Simulation summary

hydroxylated (101) face of α-cristobalite SiO2 with 4.9 OH nm⁻² present as single silanols, gain peak (mostly the symmetric C-H stretch of CH3 bonded to O) in the infrared difference spectrum (after less before, reacting groups only, field normal to the surface, 20 cm-1 line width) of the step O-H* + SiMe3(OMe) → O-SiMe2(OMe)* + CH4, 1.6 nm² supercell / r2SCAN+rVV10 (remark: not checked against measurements; the product may have lower forms) / per-cell gain in infrared absorption intensity, given as that of one equally tall line 21 km/mol